Computed values

Within DFT-PBEsol, Ta8Mo (I4/mmm) is found to have a lowest zone-center optical phonon frequency (negative if imaginary) of 82.74 cm⁻¹.

Within optPBE-vdW, tetragonal MoWGeSi3 (P4/mmm) is found to have an electronic density of states near the Fermi level (within about 0.4 eV) of 0.155 states/eV per atom.

Within DFT-r2SCAN, the (100) surface of La6RuTe5 (C2/m) (11.0 Å film) is found to have a surface energy of 0.82 J m-2.

Within DFT (LDA), I at the Br position (I_Br) (site 1 of 4) in orthorhombic molybdenum tribromide (Pmmn) (site fraction 1/24) is found to have a total spin moment ms of the cell of 0.000 μB and a largest on-site spin moment of 1.691 μB.

monoclinic RuTi3Zr2N6 (C2/m) was studied in r²SCAN+D3(BJ), where its electronic density of states near the Fermi level (within about 0.4 eV) equals 0.530 states/eV per atom.

CsHF (C2/m) was studied in DFT-HSE06, where its calculated maximum gap around the Fermi energy equals 7.339 eV and its calculated gap between the highest occupied and lowest unoccupied levels equals 7.339 eV.

Within DFT-r2SCAN, the neutral vacancy (V_Ni) in nickel (27-site supercell) is found to have a mean outward NN displacement Δr around the defect of -0.028 angstrom and a maximum host-atom displacement Δr_max of 0.028 angstrom.

the trigonal Sn3Ge4C(11-20) surface (P3m1) (d_slab = 8.1 Å) was studied in DFT-HSE06 (remark: doubtful: it includes the strain energy of another functional's geometry), where its surface energy equals 0.64 J m-2.

hexagonal NiCo5 (P-62m) was studied in BEEF-vdW, where its total magnetic moment per atom equals 1.45 μB per atom.

Within TASK, a neutral O monovacancy (V_O) in trigonal HgIr2O6 (P-31m) (27-site supercell) is found to have an electronic density of states near the Fermi level (within about 0.4 eV) of 0.469 states/eV per atom, a spin polarisation of the electronic states near the Fermi level of -14.21 %, a total spin moment ms of the cell of 7.474 μB and a largest on-site spin moment of 1.037 μB.

the orthorhombic dicopper tin trisulfide(100) surface (Cmc21) (d_slab = 11.4 Å) was studied in HSEsol, where its calculated Eg^dir equals 1.207 eV.

Within DFT (LDA), the orthorhombic PtGeS(100) surface (Pca21) (d_slab = 8.8 Å) is found to have a valence band maximum below the vacuum level of 5.07 eV.

Within DFT-r2SCAN, tetragonal In2CaTe4 (I422) is found to have an E_f of -0.80 eV atom⁻¹.

monoclinic PdPt7Ge2Si6 (Pm) was studied in SOGGA, where its electronic density of states near the Fermi level (within about 0.4 eV) equals 0.269 states/eV per atom.

Within DFT-PBEsol, N at the C position (N_C) in cubic SnMn3C (Pm-3m) (site fraction 1/7) is found to have a ΔE_sub of -0.94 eV.

Within DFT-HSE06, In substituting for Ni in ZrNi2Si2 (I4/mmm) (1 in 10) is found to have an electronic density of states near the Fermi level (within about 0.4 eV) of 0.316 states/eV per atom.

MgAgCl3 (P21/m) was studied in DFT-HSE06, where its electron effective mass equals 0.38 m₀.

Au2Cu8Si (C2/m) was studied in DFT-HSE06 (remark: doubtful: it includes the strain energy of another functional's geometry), where its E_f equals -0.04 eV atom⁻¹.

Within DFT-HSE06, a free-standing 2D crystal of SnTeS4 is found to have a calculated maximum gap around the Fermi energy of 1.508 eV and a calculated gap between the highest occupied and lowest unoccupied levels of 1.508 eV.

the tetragonal Zn4FeSc5(110) surface (P4/mmm) (d_slab = 4.6 Å) was studied in DFT-PBEsol, where its E_vac − EF equals 3.36 eV.

the tetragonal AlRu2Mo(110) surface (P4/mmm) (d_slab = 6.3 Å) was studied in vdW-DF3-opt1, where its calculated E_gap equals 0.00 eV.

Cs2TeO2F4 (C2/m) was studied in DFT-HSE06, where its E_f equals -2.11 eV atom⁻¹.

triclinic Mo6Nb2Ti (P-1) was studied in r²SCAN+SOC (remark: doubtful: it includes the strain energy of another functional's geometry), where its E_f equals -0.10 eV atom⁻¹.

rhombohedral NbV6 (R-3) was studied in DFT-r2SCAN, where its electronic density of states near the Fermi level (within about 0.4 eV) equals 1.490 states/eV per atom.